r2SCAN gives orthorhombic AlGaRhNi (Pmmm) a colour CIELAB (L*) of 74, a colour CIELAB (a*) of 2, a colour CIELAB (b*) of 1 and a colour CIELAB (C*) of 2.
r2SCAN predicts that orthorhombic Al4AuPdSr2 (Amm2) has a colour CIELAB (L*) of 73, a colour CIELAB (a*) of 6, a colour CIELAB (b*) of 0.00 and a colour CIELAB (C*) of 6.
r2SCAN gives monoclinic AuAg5Mg4 (C2/m) a colour CIELAB (L*) of 89, a colour CIELAB (a*) of 0.00, a colour CIELAB (b*) of -3 and a colour CIELAB (C*) of 3.
r2SCAN predicts that Au2AgGe (P4/mmm) has a colour CIELAB (L*) of 83, a colour CIELAB (a*) of 0.00, a colour CIELAB (b*) of -1 and a colour CIELAB (C*) of 1.
r2SCAN predicts that tetragonal CoTa4P (P4/mcc) has a colour CIELAB (L*) of 80, a colour CIELAB (a*) of 0.00, a colour CIELAB (b*) of 0.00 and a colour CIELAB (C*) of 0.00.
r2SCAN gives orthorhombic Ga2RhCa (Pnma) a colour CIELAB (L*) of 77, a colour CIELAB (a*) of 2, a colour CIELAB (b*) of 4 and a colour CIELAB (C*) of 4.
r2SCAN predicts that tetragonal FeMgGe (P4/nmm) has a colour CIELAB (L*) of 70, a colour CIELAB (a*) of 3, a colour CIELAB (b*) of 1 and a colour CIELAB (C*) of 3.
r2SCAN predicts that orthorhombic Mo3ZrB2C2 (Amm2) has a colour CIELAB (L*) of 78, a colour CIELAB (a*) of -3, a colour CIELAB (b*) of 3 and a colour CIELAB (C*) of 4.